L12 TiPd3 (Pm-3m), (111) surface
functional: r2SCAN
work function: 4.96 eV

orthorhombic YSc₂Te (041) (Cmcm, #63)
functional: r2SCAN+rVV10
work function: 3.57 eV

C15 Laves phase BaRh₂ (111)
functional: r2SCAN
work function: 2.00 eV

monoclinic SrPdPtAs₂ (302̄) (P2₁/c, #14)
functional: r2SCAN+rVV10
work function: 3.94 eV